Calculated properties

Compound	Symmetry	Method	Result
C₁₂H₁₀N₂O₄SZn	C2/c	r2SCAN+rVV10	Bader volume averaged over N sites 13.6 Å^3; Bader volume averaged over H sites 5.9 Å^3; Bader volume averaged over Zn sites 11.1 Å^3; Bader volume averaged over C sites 10.5 Å^3; Bader volume averaged over O sites 17.5 Å^3; Bader volume averaged over S sites 3.6 Å^3
Ag₂AlSn	P4/mmm	r²SCAN	DOS(EF) (with SOC) 0.31 per eV per atom
Zn₄MnSe₅	Cm	r²SCAN	manganese electric field gradient (Vzz) -0.76 ×10²¹ V/m²; quadrupole asymmetry parameter for manganese 0.08; Mn NQCC (absolute value) 6.07 MHz; highest zero-field quadrupole resonance frequency of the Mn nuclei 1.82 MHz
CdInF₃	C2/m	r2SCAN+rVV10 shifted to the HSE06 gap	refractive index nc at 589 nm 1.91; index of refraction for 589 nm light polarized perpendicular to the bc-plane 2.58; real part of the refractive index for E ∥ b at 589 nm 2.89
MnCuAu₁₄	Amm2	r²SCAN	Cu–Au nearest-neighbor distance 2.78 Å; Mn–Au nearest-neighbor distance 2.79 Å; NN Au–Au separation 2.84 Å
YMg₃Ag₂	P6/mmm	r²SCAN	maximum ρλ over the transport axes 20.3 ×10⁻¹⁶ Ω m²
La₆AgZn₃	P2₁/m	r²SCAN	silver electric field gradient (Vzz) 1.52 ×10²¹ V/m²; quadrupole asymmetry parameter for silver 0.26
SrNi4As3	P4/mmm	r²SCAN	real part of the dielectric function at 633 nm -6.9; imaginary part of the dielectric constant at a wavelength of 633 nm 9.8
Ba2PaWO6	Fm-3m	r2SCAN+U	highest zero-field quadrupole resonance frequency of the O nuclei 0.219 MHz
Sr₂BiAs₂	P4/mbm	r2SCAN+rVV10	R(450 nm) 47 %; R(550 nm) 46 %; R(633 nm) 48 %; R(650 nm) 48 %
C₈H₂₂Al₂F₂N₂O₈P₂	P1̄	HSE	calculated band-gap energy 7.66 eV
Ba2IrSi	R3m	r2SCAN+rVV10	DOS at the Fermi level 0.84 per eV per atom
CoNi₄Al₅	P4/mmm	r²SCAN	L* value 67; CIELAB a* 6; CIELAB b* -9; CIELAB chroma C* 11
Ti₇V₆	R3̄m	r²SCAN	DOS at the Fermi level 1.49 per eV per atom
Zr₃Ag₂In₄	C2/m	r²SCAN	real part of the dielectric function at 633 nm 3.4; imaginary part of the dielectric constant at a wavelength of 633 nm 16
TiNiP₂	P4/nmm	r²SCAN	L* value 81; CIELAB a* 0.00; CIELAB b* 1; CIELAB chroma C* 1
NaCuZrTeSe₂	Cmcm	r²SCAN	interband part of Im ε(ω) at a photon energy of 3 eV 4.6; interband part of Im ε(ω) at a photon energy of 5 eV 8.3
Ag₃In₈Ga	Pm3̄m	r²SCAN	silver 4d density of states at the Fermi energy per eV per silver atom 0.051; indium 5s density of states at the Fermi energy per eV per indium atom 0.11; indium 5p density of states at the Fermi energy per eV per indium atom 0.29; gallium 4s density of states at the Fermi energy per eV per gallium atom 0.063; gallium 4p density of states at the Fermi energy per eV per gallium atom 0.18
CsSrPuBr₆	P3̄1c	r2SCAN+rVV10	Pu–Br nearest-neighbor distance 2.88 Å; Sr–Br nearest-neighbor distance 3.03 Å; Cs–Br nearest-neighbor distance 3.56 Å
Er₂O₂Se	P3̄m1	r²SCAN	bulk modulus B 127 GPa
KTlCuBr₄	P2₁/m	r2SCAN+rVV10	magnetization M 0.00 μB/atom
TlMgInCl6	P-31c	r2SCAN+rVV10 shifted to the HSE06 gap	static refractive index n(0) 1.79; ε∞ 3.22; refractive index at 589 nm 1.83; double refraction at long wavelengths 0.011; birefringence (λ = 589 nm) 0.013; Abbe coefficient 29
ordered Na₀.₆₂₅Li₀.₃₇₅Cl	R3̄m	r²SCAN	Bader partial charge averaged over Na sites 0.88 e; Bader partial charge averaged over Li sites 0.92 e; Bader partial charge averaged over Cl sites -0.89 e
CsNaZrCl₆	P3̄1c	r2SCAN+rVV10	Na NQCC (absolute value) 0.490 MHz; highest zero-field quadrupole resonance frequency of the Na nuclei 0.245 MHz; zirconium electric field gradient (Vzz) -0.76 ×10²¹ V/m²; quadrupole asymmetry parameter for zirconium 0.00; Zr NQCC (absolute value) 3.25 MHz; highest zero-field quadrupole resonance frequency of the Zr nuclei 0.975 MHz